Simulation summary

| Formula | Symmetry | Functional | Result |
|---|---|---|---|
| rubidium potassium zinc fluoride RbK2Zn2F7 | No. 139 | HSE06 hybrid DFT | theoretical smallest direct gap 7.84 eV; theoretical SOC-corrected band gap 6.65 eV |
| aluminum iridium fluoride AlIrF6 | No. 148 | HSE06 hybrid DFT | theoretical smallest direct gap 4.56 eV; theoretical SOC-corrected band gap 4.23 eV; theoretical direct gap Eg,dir with spin-orbit coupling included 4.33 eV |
| Ca1 Mg1 O1 S1 | No. 29 | HSE06 hybrid DFT | theoretical smallest direct gap 4.15 eV; theoretical SOC-corrected band gap 4.10 eV |
| Ag5I4Cl | R3m | HSE06 hybrid DFT | theoretical smallest direct gap 2.21 eV; theoretical SOC-corrected band gap 1.94 eV; theoretical direct gap Eg,dir with spin-orbit coupling included 1.94 eV |
| Hf2O(AsO4)2 | C2/m | HSE06 hybrid DFT | theoretical smallest direct gap 6.37 eV; theoretical SOC-corrected band gap 6.30 eV; theoretical direct gap Eg,dir with spin-orbit coupling included 6.36 eV |
| Co1 O6 Pb2 Po1 | No. 2 | HSE06 hybrid DFT | theoretical smallest direct gap 1.31 eV; theoretical SOC-corrected band gap 1.19 eV |
| cesium lithium iron fluoride Cs2LiFe3F12 | No. 166 | HSE06 hybrid DFT | theoretical smallest direct gap 4.46 eV |
| cesium magnesium plutonium fluoride CsMgPuF6 | No. 74 | HSE06 hybrid DFT | theoretical smallest direct gap 4.00 eV |
| Bi6 O12 Te1 | No. 148 | r2SCAN meta-GGA | theoretical smallest direct gap 3.08 eV; theoretical SOC-corrected band gap 2.69 eV |
| C8H10N8O2 | No. 14 | HSE06 hybrid DFT | theoretical smallest direct gap 3.87 eV; theoretical SOC-corrected band gap 3.87 eV |
| B2 Ca1 O6 Te1 | No. 148 | HSE06 hybrid DFT | theoretical smallest direct gap 4.16 eV; theoretical SOC-corrected band gap 4.02 eV; theoretical direct gap Eg,dir with spin-orbit coupling included 4.02 eV |
| Ag2 Fe1 O8 Rb1 V2 | No. 147 | HSE06 hybrid DFT | theoretical smallest direct gap 3.27 eV |
| TlZnAlF6 | Imma | r2SCAN meta-GGA | theoretical smallest direct gap 5.29 eV; theoretical SOC-corrected band gap 4.84 eV |
| Ce(HPO3)2 | P-3m1 | HSE06 hybrid DFT | theoretical smallest direct gap 3.24 eV; theoretical SOC-corrected band gap 3.15 eV |
| hexagonal americium(III) iodide | - | HSE06 hybrid DFT | theoretical smallest direct gap 1.11 eV |
| potassium lead yttrium bromide KPbYBr6 | No. 163 | r2SCAN+rVV10 | theoretical smallest direct gap 4.55 eV; theoretical SOC-corrected band gap 3.64 eV |